(0001) face of wurtzite-structure ZnO after hydroxylation, carrying 5.6 OH bridges per nm², surface Zn atom (bonded to 3 O, and to Cl of the adsorbate; 1.3 Å below the adsorbate-free surface's top heavy atom) beside intact adsorbed AlCl3, coverage 0.92 per nm² | r2SCAN ΔSCF on r2SCAN+rVV10 geometries (remark: its lab check passed, but had no case like this; the slab has an unscreened polarization field; partly dissociated, with a bond stretched by over 18%; the slab's own field lowers the top's lines by roughly 0.2 eV against the substrate's; its calibration, in a metal, may not carry over; at best metastable, as a reacted form is lower; a bond of the surface opens) | core-level Zn 2p3/2 binding energy (from the vacuum level of the adsorbate-free surface, calibrated to one measured line) 1024.61 eV